First-principles data

- CrCo3S4Br4, atomically thin sheet: DFT-PBEsol (remark: doubtful: it includes the strain energy of another functional's geometry) mixing enthalpy ΔH_mix with respect to CrSBr and CoSBr in the same 2D structure 28.36 meV/atom
- CrCoS2Br2, atomically thin sheet: DFT-PBEsol (remark: doubtful: it includes the strain energy of another functional's geometry) mixing enthalpy ΔH_mix with respect to CrSBr and CoSBr in the same 2D structure 37.37 meV/atom